Calculated properties

With r2SCAN ΔSCF on r2SCAN+rVV10 geometries, we obtain for an Al atom (in AlCl2; bonded to 2 Cl, and to 3 O of the surface) of reacted AlCl3 (split into AlCl2 (on Hf and O) and Cl (on Hf)) on surface-hydroxylated m-HfO2(001) (7.6 OH_br/nm²) (adsorbed at a surface density of 0.95 × 10¹⁴ per cm²) (remark: not checked against measurements; other products may be lower) a XPS chemical shift of Al 2p3/2 vs. Al bonded to 3 Cl in AlCl3(g) of -2.98 eV, an initial-state component of the Al 2p3/2 binding energy shift with respect to Al coordinated by 3 Cl atoms in gaseous AlCl3 of -1.72 eV and an electronic relaxation part of the aluminum 2p3/2 XPS shift, referenced to Al attached to 3 Cl in AlCl3 vapour of -1.26 eV.

Calculations on a surface Al atom (bonded to 3 N, and to C of the adsorbate; 1.7 Å below the adsorbate-free surface's top heavy atom) beside intact adsorbed InMe3 on (0001)-oriented AlN with three-quarters of a monolayer of fluorine atoms, referenced to the topmost aluminum layer (adsorbed at a surface density of 1.00 × 10¹⁴ per cm²) with PBEsol ΔSCF on r2SCAN+rVV10 geometries (remark: its lab check passed, but had no case like this; the slab has an unscreened polarization field; partly dissociated, with a bond stretched by over 18%; the slab's own field lowers the top's lines by roughly 0.55 eV against the substrate's; at best metastable, as a reacted form is lower; a bond of the surface opens) yield an Al 2p3/2 binding energy shift relative to the substrate peak of -0.67 eV.

With HSE06 ΔSCF on r2SCAN+rVV10 geometries, we obtain for an Al atom (in CH3AlClO3; bonded to C and Cl, and to 2 O of the surface) of the adsorbed product of the step O-AlMeCl* + O3 → O-AlCl(CH2-OOOH)* (earlier: AlMe2Cl monomer binds at O-H and loses Me as CH4) on (101) surface of α-cristobalite SiO2 with a single-silanol density of 4.9 nm⁻² (adsorbed at a surface density of 0.61 × 10¹⁴ per cm²) (remark: not checked against measurements; the product may have lower forms) an Al 2p3/2 core-level shift (CLS) referenced to Al coordinated by 2 C and Cl in the free AlMe2Cl molecule of -0.23 eV.

Calculations on an Al atom (in C3H7AlO; bonded to O, and to 3 O of the surface) of the adsorbed product of the step O-H* + O-AlMe(OiPr)* → (O)2Al(OiPr)* + CH4 (earlier: AlMe2(OiPr) monomer binds at O-H and loses Me as CH4) on α-Al2O3 (0001) (hydroxylated, bridging OH: 15.3 nm⁻²) (adsorbed at a surface density of 0.73 × 10¹⁴ per cm²) with PBEsol ΔSCF on r2SCAN+rVV10 geometries (remark: its lab check passed, but had no case like this; the product may have lower forms) yield an Al 2p3/2 binding energy shift relative to the substrate peak of -0.08 eV.

Calculations on an Al atom (in C4H10Al; bonded to 2 C, and to Ge of the surface) of reacted AlEt3 (split into C4H10Al (on Ge) and C2H5 (on Ge)) on bare Ge(100), with buckled dimers (p(2×2)) (coverage 0.78 per nm²) with r2SCAN ΔSCF on r2SCAN+rVV10 geometries (remark: not checked against measurements; other products may be lower) yield an Al 2p3/2 CLS (reference: Al coordinated to 3 C in a free Et3Al molecule) of -1.10 eV, an initial-state part of the Al 2p3/2 shift (relative to Al bonded to 3 C in gaseous AlEt3) of 1.33 eV and a final-state (screening) part of the Al 2p3/2 shift (relative to Al bonded to 3 C in gaseous AlEt3) of -2.43 eV.

Calculations on an Al atom (bonded to 3 Cl, and to O of the surface) of intact adsorbed AlCl3 on Si0.5Ge0.5(100) passivated with OH on the Si end and H on the Ge end of every dimer, switching sides from one dimer to the next in the row (adsorbed at a surface density of 0.82 × 10¹⁴ per cm²) with PBEsol ΔSCF on r2SCAN+rVV10 geometries (remark: not checked against measurements; one random arrangement of the alloy) yield a XPS chemical shift of Al 2p3/2 vs. Al bonded to 3 Cl in AlCl3(g) of -2.75 eV.

With RPBE ΔSCF on r2SCAN+rVV10 geometries, we obtain for an Al atom (bonded to C and 2 Cl, and to 2 Mo of the surface) of intact adsorbed AlMeCl2 on clean (110) surface of molybdenum (adsorbed at a surface density of 0.89 × 10¹⁴ per cm²) (remark: not checked against measurements; at best metastable, as a reacted form is lower) a core-level Al 2p3/2 binding-energy shift (relative to Al bonded to C and 2 Cl in gaseous AlMeCl2, after adding the adsorbate-free surface's work function) of -3.70 eV.

Calculations on an Al atom (in AlCl2; bonded to 2 Cl, and to 3 Cu of the surface) of the adsorbed product of the step AlCl3 → AlCl2* + Cl* on clean (111) surface of copper (adsorbed at a surface density of 1.14 × 10¹⁴ per cm²) with RPBE ΔSCF on r2SCAN+rVV10 geometries (remark: not checked against measurements; the product may have lower forms) yield a XPS chemical shift of Al 2p3/2 vs. Al bonded to 3 Cl in AlCl3(g) (adsorbate-free surface work function added) of -4.23 eV.

Calculations on an Al atom (in C2H6Al; bonded to 2 C, and to 2 Si of the surface) of reacted AlMe3 (split into C2H6Al (on Si) and CH3 (on Si)) on adsorbate-free Si(111) (2×2) surface with adatoms and rest atoms (adsorbed at a surface density of 0.65 × 10¹⁴ per cm²) with PBEsol ΔSCF on r2SCAN+rVV10 geometries (remark: not checked against measurements; the real surface's full reconstruction is left out; other products may be lower) yield an aluminum 2p3/2 core-electron binding energy shift (ΔCEBE) from Al bonded to 3 C in an isolated Al(CH₃)₃ molecule of -2.41 eV.